[r²SCAN-L] C2Ge2TiV3 (P3m1): density of states within about 0.4 eV of the Fermi energy = 0.611 states/eV per atom
[N12] Cu2La2O5 (Pbam), substitutional Se on the Cu site, sublattice concentration 1/8 (remark: doubtful: this method may have relaxed the cell to another structure than the given one): density of states within about 0.4 eV of the Fermi energy = 0.208 states/eV per atom
[r2SCAN] Hf3Si (I4/mmm): density of states within about 0.4 eV of the Fermi energy = 0.730 states/eV per atom
[PBEsol] Ba3Mg6Pt3Ag2Au (Fmm2): density of states within about 0.4 eV of the Fermi energy = 0.434 states/eV per atom, mixing energy relative to BaMg2PtAu and BaMg2PtAg in the I4mm structure = 0.110 meV atom⁻¹
[HISS] Nb2PdS6 (C2/m), substitutional Ti on the Nb site, sublattice concentration 1/6: density of states within about 0.4 eV of the Fermi energy = 0.111 states/eV per atom
[optB88-vdW] Hf2N8Ti5Zr (R3m): density of states within about 0.4 eV of the Fermi energy = 0.390 states/eV per atom
[LDA] PdTa2Ti5 (Fmm2): density of states within about 0.4 eV of the Fermi energy = 1.390 states/eV per atom
[TM] CaIn9La2 (P4/mmm): density of states within about 0.4 eV of the Fermi energy = 0.508 states/eV per atom